Crystal & Symmetry & System & Theory & Result \\
\hline
CuMnNaSeTe & P3m1, No. 156 & m/n superlattice, m = 2, n = 2 & HSE06 & crystal density 4.836 g/cm³; ⟨d_NN⟩ 2.694 Å; cell length a 4.296 Å; cell length c 14.96 Å; mean Te–neighbor distance (4 nearest neighbors) 2.714 Å; mean Se–neighbor distance (4 nearest neighbors) 2.595 Å \\
Sr2Ca2NiCo3 & Pmm2 & 1 + 1 superlattice & PBEsol & crystal density 4.428 g/cm³; ⟨d_NN⟩ 2.552 Å; cell length a 3.985 Å; b-axis lattice constant 4.385 Å; cell length c 10.54 Å; mean Ca–neighbor distance (7 nearest neighbors) 3.079 Å \\
Ta8MnFeP2 & P422 & 1 + 1 superlattice & PBEsol & crystal density 14.50 g/cm³; ⟨d_NN⟩ 2.548 Å; cell length a 6.083 Å; cell length c 5.016 Å; mean Fe–neighbor distance (10 nearest neighbors) 2.556 Å; mean Mn–neighbor distance (10 nearest neighbors) 2.556 Å \\
CoIrNb2Ni8 & P-4m2, No. 115 & m/n superlattice, m = 1, n = 1 & r2SCAN & crystal density 10.53 g/cm³; ⟨d_NN⟩ 2.445 Å; cell length a 4.659 Å; cell length c 6.586 Å; mean Ir–neighbor distance (16 nearest neighbors) 2.765 Å; mean Co–neighbor distance (16 nearest neighbors) 2.757 Å \\
Au2GaNi & I4/mmm, No. 139 & - & PBEsol & crystal density 14.78 g/cm³; ⟨d_NN⟩ 2.687 Å; cell length a 4.135 Å; cell length c 6.865 Å; mean Au–neighbor distance (12 nearest neighbors) 2.766 Å \\
B4VW & Pmma, No. 51 & m/n superlattice, m = 2, n = 2 & r2SCAN & crystal density 9.290 g/cm³; ⟨d_NN⟩ 1.930 Å; cell length a 3.027 Å; b-axis lattice constant 3.130 Å; cell length c 10.49 Å; mean V–neighbor distance (12 nearest neighbors) 2.331 Å \\
CuInMg2Sr & I4mm, No. 107 & - & PBEsol & crystal density 4.274 g/cm³; ⟨d_NN⟩ 2.816 Å; cell length a 4.464 Å; cell length c 12.27 Å; mean Sr–neighbor distance (16 nearest neighbors) 3.606 Å \\
BrClILa & Pm, No. 6 & m/n superlattice, m = 3, n = 3 & HSE06 & crystal density 4.880 g/cm³; ⟨d_NN⟩ 3.071 Å; cell length a 7.742 Å; b-axis lattice constant 13.58 Å; cell length c 8.215 Å; ∠(a, c) of the conventional cell 115.7 deg \\
BiK2S2SbTe2 & P2_1/m, No. 11 & m/n superlattice, m = 2, n = 2 & PBEsol & crystal density 4.969 g/cm³; ⟨d_NN⟩ 2.928 Å; cell length a 8.091 Å; b-axis lattice constant 4.271 Å; cell length c 14.50 Å; ∠(a, c) of the conventional cell 103.8 deg \\
As4MoNb & P2/c, No. 13 & m/n superlattice, m = 2, n = 2 & r2SCAN & crystal density 7.669 g/cm³; ⟨d_NN⟩ 2.567 Å; cell length a 7.728 Å; b-axis lattice constant 6.817 Å; cell length c 9.220 Å; ∠(a, c) of the conventional cell 119.4 deg \\
Cu4GeS2SnTe4 & Pmn2_1, No. 31 & m/n superlattice, m = 2, n = 2 & r2SCAN & crystal density 5.718 g/cm³; ⟨d_NN⟩ 2.405 Å; cell length a 4.218 Å; b-axis lattice constant 24.84 Å; cell length c 5.655 Å; mean Ge–neighbor distance (4 nearest neighbors) 2.535 Å \\
Co2Ni & Pnma, No. 62 & - & PBEsol & crystal density 9.433 g/cm³; ⟨d_NN⟩ 2.427 Å; cell length a 4.883 Å; b-axis lattice constant 3.468 Å; cell length c 7.343 Å; mean Ni–neighbor distance (12 nearest neighbors) 2.450 Å \\